r2SCAN+rVV10 gives DyAgSb2 in No. 129 (remark: 4f levels left out) a calculated band gap of 0.0 eV.
r2SCAN predicts that TaCo2B2 in No. 12 has a volume of 10 Å³/atom.